{"compound": "SnCdHg2Se4", "space_group": "I-42m", "method": "CAM-B3LYP", "remark": "doubtful: it includes the strain energy of another functional's geometry", "mixing energy relative to SnHg3Se4 and SnCd3Se4 in the I-42m structure [meV per atom]": 1.805}